Calculations on the (10-1) K3BS3 surface (P21/c) (K termination above KS) with r²SCAN+rVV10 yield a bulk CBM minus lowest unoccupied surface-state energy of 0.34 eV and a directionally averaged tensile surface stress of 0.1 N/m. Calculations on the (001) surface of Li3Sr2NbN4 (Pnnm) (ending in Li2SrN2 over Li2Sr2Nb2N4) with r2SCAN yield a bulk CBM minus lowest unoccupied surface-state energy of 1.39 eV and a directionally averaged tensile surface stress of 0.4 N/m. Calculations on the (110) potassium amide surface (P21/m) (H termination above H and KN) with r²SCAN+rVV10 yield a bulk CBM minus lowest unoccupied surface-state energy of 0.36 eV and a directionally averaged tensile surface stress of 0.1 N/m. With r2SCAN, we obtain for the (001) inverse spinel copper(II) gallate surface (Imma) (half a layer of Ga termination above 2 O) a bulk CBM minus lowest unoccupied surface-state energy of 0.32 eV and a directionally averaged tensile surface stress of -0.3 N/m. Calculations on the (001) beta-tellurium dioxide surface (Te termination above 2 O) with r²SCAN+rVV10 yield a bulk CBM minus lowest unoccupied surface-state energy of 0.19 eV and a directionally averaged tensile surface stress of -0.1 N/m. With r2SCAN, we obtain for the (102) surface of LaFeAsO (P4/nmm) (ending in FeO over As) a bulk CBM minus lowest unoccupied surface-state energy of 0.10 eV and a directionally averaged tensile surface stress of 0.9 N/m. With r²SCAN+rVV10, we obtain for the (103) surface of GeS (P4/nmm) (ending in S over Ge and S) a bulk CBM minus lowest unoccupied surface-state energy of 0.14 eV and a directionally averaged tensile surface stress of 1.1 N/m. Calculations on the (010) monoclinic Cu2SiS3 surface (S termination above CuSiS) with r2SCAN yield a bulk CBM minus lowest unoccupied surface-state energy of 0.63 eV and a directionally averaged tensile surface stress of 0.9 N/m. Calculations on the (11-1) Sr5Si2N6 surface (C2/c) (Sr termination above N) with r2SCAN yield a bulk CBM minus lowest unoccupied surface-state energy of 0.93 eV and a directionally averaged tensile surface stress of 0.9 N/m. Calculations on the (001) BaZn2Si2O7 surface (Cmcm) (half a layer of Zn termination above 2 O) with r2SCAN yield a bulk CBM minus lowest unoccupied surface-state energy of 0.12 eV and a directionally averaged tensile surface stress of 1.0 N/m. With r2SCAN, we obtain for the (100) surface of BaLa2PtO5 (P4/mbm) (ending in La over 2 O) a bulk CBM minus lowest unoccupied surface-state energy of 0.64 eV and a directionally averaged tensile surface stress of 0.3 N/m. Calculations on the (001) surface of GdLuO3 (gadolinium lutetium oxide) (Pnma) (2 O termination above O) with r2SCAN yield a bulk CBM minus lowest unoccupied surface-state energy of 0.68 eV and a directionally averaged tensile surface stress of 2.7 N/m. With r2SCAN, we obtain for the (20-1) surface of Ca2FeN2 (calcium iron nitride) (C2/m) (Ca termination above CaN2) a bulk CBM minus lowest unoccupied surface-state energy of 0.15 eV and a directionally averaged tensile surface stress of 1.3 N/m. Calculations on the (100) surface of Cu2Mn3O8 (copper manganese oxide) (C2/m) (Cu termination above 2 O) with r²SCAN+U yield a bulk CBM minus lowest unoccupied surface-state energy of 0.47 eV and a directionally averaged tensile surface stress of -1.8 N/m. Calculations on the (012) surface of La3CuO6 (P2/m) (ending in O over O and LaO) with r2SCAN yield a bulk CBM minus lowest unoccupied surface-state energy of 0.44 eV and a directionally averaged tensile surface stress of 0.9 N/m. With r2SCAN, we obtain for the (100) surface of RuSbS (P21/c) (ending in Sb over Ru) a bulk CBM minus lowest unoccupied surface-state energy of 0.93 eV and a directionally averaged tensile surface stress of 1.0 N/m. With r2SCAN, we obtain for the (210) cubic antiperovskite Ca3GeO surface (Pm-3m) (half a layer of CaGe termination above Ca2O) a bulk CBM minus lowest unoccupied surface-state energy of 0.23 eV and a directionally averaged tensile surface stress of 0.2 N/m. Calculations on the (10-1) Na2Mn(NH2)4 surface (P21/c) (H termination above H and Mn) with r2SCAN yield a bulk CBM minus lowest unoccupied surface-state energy of 0.25 eV and a directionally averaged tensile surface stress of 0.2 N/m. Calculations on the (100) surface of CaSc2O4 (Pnma) (ending in Ca over O) with r2SCAN yield a bulk CBM minus lowest unoccupied surface-state energy of 0.48 eV and a directionally averaged tensile surface stress of -0.9 N/m. With r2SCAN, we obtain for the (111) surface of Ca5AgO6 (C2/m) (ending in Ca2O2 over CaAgO2) a bulk CBM minus lowest unoccupied surface-state energy of 0.16 eV and a directionally averaged tensile surface stress of 2.3 N/m. With r²SCAN+U, we obtain for the (100) surface of CoSn2O5 (cobalt tin oxide) (Cmcm) (half a layer of CoSn2O5 termination above CoSn2O5) a bulk CBM minus lowest unoccupied surface-state energy of 0.17 eV and a directionally averaged tensile surface stress of 1.6 N/m. With r2SCAN, we obtain for the (010) surface of Ba5Mo2N7 (P-1) (ending in Ba over N) (remark: The ionisation energy lies outside the usual range, so it may be wrong) a bulk CBM minus lowest unoccupied surface-state energy of 0.50 eV and a directionally averaged tensile surface stress of -0.4 N/m. With r²SCAN+U, we obtain for the (011) surface of BaPr2NiO5 (barium praseodymium nickel oxide) (Immm) (half a layer of Ba termination above O) (remark: 4f levels left out) a bulk CBM minus lowest unoccupied surface-state energy of 0.25 eV and a directionally averaged tensile surface stress of 0.6 N/m. Calculations on the (101) surface of K6Pb2O5 (P-1) (ending in O over 2 K) with r2SCAN yield a bulk CBM minus lowest unoccupied surface-state energy of 0.69 eV and a directionally averaged tensile surface stress of 0.4 N/m.